DFT results

Ta4Mo5 (Fmmm) / WC / electronic DOS in a window of about ±0.4 eV centered on the Fermi energy 0.625 states/eV per atom
MgScNi (P4/mmm) / LDA (remark: doubtful: it includes the strain energy of another functional's geometry) / formation energy from the elements -0.20 eV/atom
Ge2Sn4S4TeSe (Cm) / PET-MAD-S 1.6 (machine-learned potential) / frequency of the highest optical mode at Γ in the computed cell 248.4 1/cm
Ta2W3C5 (P-6m2) / v2-sregTM / electronic DOS in a window of about ±0.4 eV centered on the Fermi energy 0.422 states/eV per atom
Ga2BAs3 (I-4m2), (100) surface, 5.6 Å film / LDA (remark: doubtful: it includes the strain energy of another functional's geometry) / surface energy 0.91 J m⁻²
Sc2Ru3In (Cmmm), neutral antisite In on the Sc sublattice, 24-atom supercell, referenced to the pure elements / PET-OMat-S (machine-learned potential) / E_form 1.22 eV
PtTe (P42/mmc), (101) surface, 13.6 Å film / r²SCAN / average nearest-neighbour interatomic distance 2.566 Å / z_max − z_min of the slab's atomic positions 11.60 Å / shortest interatomic distance d_min 2.500 Å
BaCaCuBiO5 (P4mm), neutral Ca vacancy, simulation box of 36 atoms / optB88-vdW (remark: doubtful) / net spin magnetic moment per cell 0.002 μ_B / max. atomic spin moment m_s 0.000 μ_B
ScPd2Cu (I4/mmm) / PBEsol / minimum optical phonon frequency ω_min at the Γ point (imaginary modes negative) 126.5 1/cm
Pd2B(110) slab (Pnnm), 10.4 Å thick film / MGGAC / electronic DOS in a window of about ±0.2 eV centered on the Fermi energy 0.274 states/eV per atom
Li3VOF5 (P1) / PBEsol / unit-cell parameter a 4.955 Å / lattice parameter b 4.958 Å / lattice parameter c 5.182 Å
Cs2AgIrCl6 (Fm-3m), neutral Cs vacancy, 30-atom cell, from the pure elements / HSE06 (remark: doubtful: it includes the strain energy of another functional's geometry) / E_form 5.01 eV
Ta5NbW6(001) slab (Immm), 6.8 Å thick film / HSE06 (remark: doubtful: the k-mesh, or the interpolation on it, may be too coarse) / work function Φ 4.95 eV
CaPdCuGa2 (I-4m2) / PET-MAD-S 1.6 (machine-learned potential) / volume per atom 18.2 Å3/atom
In2Si2O7 (Fd-3m), Bi substituting for In, 1 in 8 / PBEsol / calculated widest band gap in the vicinity of the Fermi level 1.980 eV / calculated energy separation between the highest filled and lowest empty states 1.980 eV
La4InTe3 (I4/mmm), Ga at the In position, substituted fraction x = 1/4 / PBEsol / substitutional energy -0.21 eV
MoRuAl4 (Cmmm), (100) surface, 9.0 Å film / r²SCAN / surface energy 1.67 J m⁻²
ZrCu2In, (110) film, about 9 Å thick / LDA / electronic DOS in a window of about ±0.2 eV centered on the Fermi energy 0.496 states/eV per atom
Y3InN2 (P6_3/mmc), Lu at the Y position (3-fold site), substituted fraction x = 1/18 / PBEsol / substitutional energy -0.07 eV
Sc6InS4 (P2_1/m) / BEEF-vdW / electronic DOS in a window of about ±0.4 eV centered on the Fermi energy 0.613 states/eV per atom
MgLaAu4Zn2 (R-3m), neutral La vacancy, 32-atom supercell, referenced to the pure elements / HSE06 (remark: doubtful: it includes the strain energy of another functional's geometry) / E_form 4.31 eV
CuAsSe (Pnma), Ge at the As position, substituted fraction x = 1/8 / r²SCAN / substitutional energy -0.19 eV
ScRuIn(10-10) slab (P-62m), 10.9 Å thick film / MS1 / electronic DOS in a window of about ±0.2 eV centered on the Fermi energy 0.676 states/eV per atom
ScZrRuAg (P4mm), (110) surface, 9.0 Å film / PBEsol / electronic DOS in a window of about ±0.2 eV centered on the Fermi energy 0.733 states/eV per atom
In8Bi3P5 (C2) / r²SCAN / volume per atom 31.7 Å3/atom
Ru(11-20) slab (R-3m), 5.4 Å thick film / r²SCAN+SOC / work function Φ 4.51 eV [experiment: Ru (hcp, P63/mmc): work function = 4.71 eV (298 K)]
Fe2CoNi9 (P4/mmm), Al at the Co position, substituted fraction x = 1/4 / MACE-MPA-0 (machine-learned potential) / substitutional energy -1.75 eV
LaAu3Ge (P1), Al at the Ge position, substituted fraction x = 1/7 / BLYP / electronic DOS in a window of about ±0.4 eV centered on the Fermi energy 0.405 states/eV per atom
Mg2CuAl (P4mm), Ca at the Mg position (next to 1 Al, 4 Cu and 8 Mg), substituted fraction x = 1/16 / rMS-RPBEl (remark: doubtful: it includes the strain energy of another functional's geometry) / substitutional energy 0.28 eV
Ir7Si (Fm-3m) / HSEsol / electronic DOS in a window of about ±0.4 eV centered on the Fermi energy 0.521 states/eV per atom
SrScCuTe3(010) slab (P2_1/m), 10.5 Å thick film / r²SCAN+rVV10 / VBM depth below vacuum 4.74 eV
Y5ZrN6(010) slab (C2/m), 10.2 Å thick film / HSE06 (remark: doubtful: it includes the strain energy of another functional's geometry) / surface energy 2.12 J m⁻²